{"compound": "hafnium germanate (HfGeO4)", "space_group": "P21212, No. 18", "system": "neutral O_i, cell size N_atoms = 24", "method": "r²SCAN", "max. displacement of host atoms [Å]": 0.567}
{"compound": "Y3Rh2", "space_group": "R-3, No. 148", "system": "neutral N_i, cell size N_atoms = 30", "method": "r²SCAN", "max. displacement of host atoms [Å]": 0.233}
{"compound": "TaPt4", "space_group": "C2/m, No. 12", "system": "neutral N_i, cell size N_atoms = 30", "method": "r²SCAN", "max. displacement of host atoms [Å]": 0.179}
{"compound": "BaScIrO6", "space_group": "P312, No. 149", "system": "neutral Ba_i, cell size N_atoms = 27", "method": "r²SCAN", "max. displacement of host atoms [Å]": 0.449}
{"compound": "Sr2As", "space_group": "I4/mmm, No. 139", "system": "neutral v_Sr (9-fold site), cell size N_atoms = 30", "method": "r²SCAN", "max. displacement of host atoms [Å]": 0.344}
{"compound": "In7NP6", "space_group": "Imm2, No. 44", "system": "neutral v_In (site 3 of 4), cell size N_atoms = 28", "method": "r²SCAN", "max. displacement of host atoms [Å]": 0.405}
{"compound": "Ca2Pt4NiGe3", "space_group": "P-4m2", "system": "neutral H interstitial, 30-atom cell", "method": "r²SCAN", "max. displacement of host atoms [Å]": 0.273}
{"compound": "Pt7Ag", "space_group": "Fm-3m, No. 225", "system": "neutral H_i, cell size N_atoms = 32", "method": "r²SCAN", "max. displacement of host atoms [Å]": 0.078}
{"compound": "Sr2PtAuN", "space_group": "P4/mmm", "system": "neutral Au interstitial, 30-atom cell", "method": "r²SCAN", "max. displacement of host atoms [Å]": 0.707}
{"compound": "Hf4GeC2S", "space_group": "P-6m2, No. 187", "system": "neutral Hf_i, cell size N_atoms = 32", "method": "r²SCAN", "max. displacement of host atoms [Å]": 1.987}
{"compound": "Ca2ScAg3", "space_group": "P4/mmm, No. 123", "system": "neutral Sc_i, cell size N_atoms = 24", "method": "r²SCAN", "max. displacement of host atoms [Å]": 1.258}
{"compound": "Mg5Rh6Sn", "space_group": "C2/m, No. 12", "system": "neutral C_i, cell size N_atoms = 36", "method": "r²SCAN", "max. displacement of host atoms [Å]": 0.490}